First-principles data

| compound | space group | case | method | result |
|---|---|---|---|---|
| Ga2AlSbAs2 | P3m1 | -3% uniaxial strain along [11-20] | PET-OMat-S+D3(BJ) (machine-learned potential) | lowest optical phonon at the zone centre (negative if imaginary) 43.30 cm⁻¹ |
| SnGeO4 | I-4 | on the lattice of SnSiO4 | DFT-PBE | lowest optical phonon at the zone centre (negative if imaginary) 125.3 cm⁻¹; mean electronic relative permittivity 2.994; long-wavelength refractive index (mean over directions) 1.730; birefringence (extraordinary less ordinary index) 0.024 |